Simulation summary

We ran DFT (PBEsol) on NaCuSe in P-6m2 and found that its E_f is -0.57 eV atom⁻¹. When tetragonal As3 Ge1 Hf2 in P-4m2 is calculated with SCAN, the near-Fermi-level density of states (DOS, window half-width ≈ 0.2 eV) is 0.303 states/eV per atom.